Simulation summary

## Ca2CoMnN2 (No. 136)
r2SCAN meta-GGA results
average volume per atom: 15 Å³ per atom